First-principles data

[PBE] inverse spinel Ga2MgO4 (space group Imma, no. 74) (remark: doubtful): hole mass (harmonic mean over directions) = 0.839 m_e
[rSCAN] CdBr2, sheet, on the lattice of CdCl2: ionization energy = 7.39 eV